Calculated properties

r2SCAN+rVV10 gives EtCOOH adsorbed on bare cubic TaN(100), distorted (not dissociated, surface concentration 0.65E14 cm-2) (remark: the thin slab distorts; the surface is metastable, as it has a lower form; at best metastable, as a reacted form is lower in r2SCAN+rVV10) a shortest bond from adsorbate O to surface Ta of 2.08 Å, a shortest bond from adsorbate C to surface N of 1.48 Å, a largest change in C-O bond length on adsorption of 0.189 Å and a largest change in C-H bond length on adsorption of 0.014 Å.